At the PET-MAD-S 1.6 (machine-learned potential) level, GaAl$_3$O$_6$ [R3] ((11$\bar{2}$0) plane strained biaxially by -1.5%) shows a mean atomic volume of 8.6 Å3/atom.

At the DFT (PBEsol) level, InGaN$_2$ [P6$_3$mc] shows a mean atomic volume of 12.5 Å3/atom.

At the SevenNet-l3i5 (machine-learned potential) level, MgHg$_3$O$_4$ [Pm] shows a mean atomic volume of 16.8 Å3/atom.

At the PBE+D3(BJ) level, Ga$_2$AlAs$_3$ [Imm2] ((001) plane strained biaxially by +1.6%) shows a mean atomic volume of 23.5 Å3/atom.